DFT results

Al3BRu6Y2 in No. 187; DFT-PBEsol; cell volume per atom: 15.8 Å^3/atom
CaCoF5 in No. 12, -2% (001) biaxial strain; DFT-r2SCAN; cell volume per atom: 14.0 Å^3/atom
MnBiAsO5 in P-1; DFT-HSE06; cell volume per atom: 14.1 Å^3/atom
CaInSn in P63/mmc, at 1 GPa; HISS; cell volume per atom: 26.2 Å^3/atom